Computed values

tetragonal Sc2RhZn (space group P4/mmm)
functional: GGA-PBEsol
c33: 133.8 GPa
c44: 59.64 GPa
isotropic Poisson ratio (VRH): 0.314
speed of sound (longitudinal, polycrystalline): 5.202 km/s
transverse elastic wave velocity in the polycrystal: 2.708 km/s
Θ_D (elastic): 350.2 K